| Formula | Symmetry | System | measured | Method | Result |
|---|---|---|---|---|---|
| tetragonal LaYO2Te | #129 | temperature: 300 | - | r²SCAN | κ_L along the highest-κ direction at room temperature (r2SCAN, BTE) 6.22 W/(m K); r2SCAN phonon thermal conductivity κ_ph in the direction of poorest heat conduction at room temperature 1.81 W/(m K); κ_ph anisotropy (most conductive over least conductive direction) at room temperature in r2SCAN 3.4; isotopically pure average lattice thermal conductivity at room temperature (r2SCAN, BTE) 4.79 W/(m K); r2SCAN average phonon linewidth-to-frequency ratio at room temperature 2.1 %; coherence fraction κ_C/(κ_P + κ_C) at room temperature from r2SCAN BTE calculations 3 % |
| monoclinic AgCrGeS4 | #12 | - | - | r²SCAN | net magnetic moment μ 0.0 μ_B/atom |
| monoclinic NaBePO4 | #14 | - | NaBePO4 (beryllonite, P21/c): size of the birefringence 0.009 (single crystal, at 589 nm), refractive index 1.558 (at 589 nm, single listed index) | r2SCAN, of the electrons alone, at long wavelengths | birefringence 0.012; refractive index n 1.536 |
| TlAgSb2Te4 | R-3m | - | - | r²SCAN | ΔE_f -0.2 eV/atom |
| monoclinic CsGe2Br5 | #11 | - | - | HSE06+D3 | ΔE_f -1.0 eV/atom |
| trigonal Li2HF | #164 | - | - | r²SCAN | net magnetic moment μ 0.0 μ_B/atom |
| tetragonal PtInAl | #129 | - | - | r²SCAN | atomic volume 19 A^3/atom |
| monoclinic ZrSeS2 | #6 | - | - | r2SCAN+rVV10 | VB1–VB2 splitting at the VBM 0.33 eV; minimum energy separation to the next conduction band for states near the CBM 0.60 eV; minimum splitting between the top two valence bands near the VBM 0.21 eV; mean in-plane effective mass of electrons m_e* 0.21 mₑ |
| CaIn2Te | I4/mmm | wavelength: 633, thickness: 10 | - | PBEsol, from the optical spectrum | ω_p,intra 5.89 eV |
| rhombohedral Ac3InO6 | #148 | - | - | r2SCAN, averaged at 300 K | direction-averaged hole mass 4.04 mₑ |
| CaZr3As4 | Pm-3m | element: Zr | - | PBEsol, harmonic | 1D u_rms (Zr, 298 K, PBEsol) 0.086 Å |
| tetragonal ZrNbCN | #123 | - | - | r²SCAN | crystallographic density D_x 7.46 g/cc; energy above the convex hull of competing phases 55 meV atom⁻¹; E_coh 7.36 eV/atom; N(E_F) 0.36 per eV per atom |
| orthorhombic K3Be4P5O18 | #18 | - | - | a learned potential, on a structure that the potential relaxed and DFT didn't | volume after relaxation with a machine-learning interatomic potential instead of DFT 13.79 A^3/atom; energy of formation ΔE_f from a machine-learned interatomic potential at the geometry optimized with that potential rather than DFT -2.762 eV/atom; MLP-predicted formation energy with respect to competing phases for a structure relaxed by the MLP only, without DFT 32 meV atom⁻¹ |
| orthorhombic Al2O3 | #36 | - | Al2O3 (phase not stated): formation enthalpy -1676 kJ/mol, or -3.474 eV/atom (298.15 K) | HSE | ΔE_f -3.1 eV/atom |
| rhombohedral ordered NaBr0.4Cl0.6 | #166 | - | - | r²SCAN | atomic volume 24 A^3/atom |
| Li2SnSb | Fm-3m | - | - | r²SCAN | photon-energy span of the optically clear window above the lowest-lying plasmon mode 0.00 eV; width of the hyperbolic energy window 0.00 eV; CIELAB chroma C*_ab 3; perceptual lightness L* 95; a* (+ red, − green) 0.00; b* (yellowness/blueness) 3 |
| KIO3 | Pna21 | - | - | G0W0@r2SCAN (with r2SCAN's spin-orbit coupling added) | calculated direct bandgap E_g,dir (G0W0 with SOC) 5.35 eV; calculated E_g,dir − E_g (G0W0+SOC) 0.00 eV |
| Ba2SrTeO6 | R-3 | - | - | HSE | calculated direct band gap 5.52 eV |
| LuTe | P-6m2 | - | - | r2SCAN+rVV10 | crystallographic density D_x 9.23 g/cc; E_coh 4.87 eV/atom; N(E_F) 0.37 per eV per atom |
| triclinic NO2ClF2 | #2 | - | - | the Bethe-Salpeter equation (on r2SCAN's bands) | Bethe-Salpeter binding energy E_b of the first singlet exciton 3.556 eV; first bright exciton energy above S_1 1756 meV; total oscillator strength of the first bright excitonic transition 0.23 per nm³; oscillator strength f of the lowest-energy bright exciton, maximized over light polarization 0.7 per nm³; singlet-triplet splitting of the lowest excitons 1116.1 meV |
| rhombohedral KNO3 | #160 | - | - | r²SCAN | ε_∞ (r2SCAN) 2.17 |
| PbSnOF2 | C2/m | - | - | r2SCAN+rVV10 | net magnetic moment μ 0.0 μ_B/atom |
| Cs2NaSbCl6 double perovskite | Fm-3m | - | - | DD-RSH-CAM with spin-orbit coupling | calculated E_g^dir − E_g (DD-RSH-CAM) 0.20 eV |
| orthorhombic MgTi4N5 | #71 | - | - | r²SCAN | solar-weighted absorptance of a planar surface 43 %; Q_LSP (−ε′/ε″) at 633 nm 0.86; reflectance R at λ = 633 nm 49 %; luminous transmittance in daylight (10 nm film) 73 %; reflectance difference between polarizations at 633 nm 25 points; ratio of the two largest principal plasma energies (smaller/larger) 0.83 |
| orthorhombic Na2AuSb | #63 | - | - | r2SCAN+rVV10 | hole effective mass in the heaviest direction 1.16 mₑ; VB1–VB2 splitting at the VBM 0.49 eV; minimum energy separation to the next conduction band for states near the CBM 0.19 eV; minimum splitting between the top two valence bands near the VBM 0.13 eV; energy separation between the CBM and the opposite-spin conduction band edge 0.00 eV; absolute VBM offset between spin channels 0.00 eV |
| trigonal Tl2MgS2 | #164 | - | - | r²SCAN | ΔE_f -0.9 eV/atom |
| trigonal ordered NbSBr0.5Cl0.5 | #156 | - | - | vdW-DF-cx | atomic volume 20 A^3/atom |
| ilmenite-type MgSnO3 | - | - | - | r²SCAN | atomic volume 11 A^3/atom |
| cubic LiNiBeSi | #216 | - | - | GGA-PBEsol | resistivity of a square wire of width 8 nm at room temperature 16.2 micro-ohm cm |
| monoclinic Cs4PbO3 | #4 | - | - | r2SCAN+rVV10 | ΔE_f -1.4 eV/atom |
| orthorhombic KCuZrSe3 | #63 | - | - | r2SCAN+rVV10 | crystallographic density D_x 5.03 g/cc; E_coh 4.51 eV/atom |
| orthorhombic YAl3C | #63 | - | - | r²SCAN | net magnetic moment μ 0.0 μ_B/atom |